Computed values

compound  symmetry  system  method  remark  result
Si  Fd-3m  Cu dopant on the Si lattice site at the Shockley partial with 30° between its line and Burgers vector, Burgers vector 1/6⟨112⟩, line along ⟨110⟩, glide plane (111), core structure: glide set, with its core atoms paired along the line, one defect per 15.4 Å of line  r2SCAN  this method missed its lab check  Eb to the dislocation (q = -1, Eb > 0 attractive) 1.32 eV; Eb to the dislocation (q = 0, Eb > 0 attractive) 1.22 eV
non-crystalline Ga-Zn oxide of metal composition Ga:Zn = 2:1  -  O atom (bonded to 1 Ga and 3 Zn; 3.75 Å from the defect) at an O vacancy (charge +2; the missing O was bonded to 2 Ga and 1 Zn; nearest metals Ga at 2.0 Å, Ga at 2.4 Å, Zn at 2.9 Å, Ga at 3.0 Å and Zn at 3.7 Å)  r2SCAN  not checked against measurements; a learned potential made the glass; includes a lasting rearrangement of the glass; without the cell's charged background, about 0.2 eV higher per unit of positive charge; with the core hole its sign may differ  initial-state ΔBE(O 1s) vs. the O mean in the defect-free film -0.04 eV; initial-state contribution to the O 1s binding energy shift, referenced to the same atom with no defect present -0.41 eV
(0001)-oriented α-Al2O3 with a hydroxylated surface (15.3 bridging OH sites/nm²)  -  ordered monolayer of the aminosilane C15H36N2Si (O-H* + R-SiMe2(NMe2) → O-SiMe2R* + HNMe2, R = 11-aminoundecyl)  rev-vdW-DF2  not checked against measurements; a small difference, which magnifies errors  ΔE per added molecule (2.04 → 2.56 molecules/nm², ΔE < 0 favorable) -0.7 eV; ΔE per added molecule (2.56 → 3.41 molecules/nm², ΔE < 0 favorable) 2.3 eV
baddeleyite (O2Zr)  -  Mg_{Zr}–Hf_{Zr}, charge -2  r2SCAN  such values missed their lab check  initial-state O 1s ΔBE referenced to the defect-free host (1 atom, distance to defect center 1.4 Å, algebraic minimum over 2 nonequivalent sites at that distance) -0.80 eV; initial-state O 1s core-level binding energy shift relative to the pristine crystal for an atom 1.4 Å from the defect center (higher value of 2 inequivalent site types at that distance) -0.62 eV; initial-state O 1s core-level binding energy shift relative to the pristine crystal for an atom 2.4 Å from the defect center -0.75 eV; initial-state O 1s core-level binding energy shift relative to the pristine crystal for an atom 2.5 Å from the defect center -0.35 eV; initial-state O 1s ΔBE referenced to the defect-free host (1 atom, distance to defect center 2.9 Å, algebraic minimum over 2 nonequivalent sites at that distance) -0.73 eV; initial-state O 1s core-level binding energy shift relative to the pristine crystal for an atom 2.9 Å from the defect center (higher value of 2 inequivalent site types at that distance) -0.31 eV